Simulation summary

r2SCAN meta-GGA run on SrPd2P4 in I4/mmm finished: density of states within about 0.2 eV of the Fermi level = 0.153 states/eV per atom
AM05 run on orthorhombic CoRh in #38, in the unit cell of FeCo finished: density of states within about 0.2 eV of the Fermi level = 1.540 states/eV per atom, spin polarisation near the Fermi level = 18.94 %, largest spin moment on one atom = 0.610 μB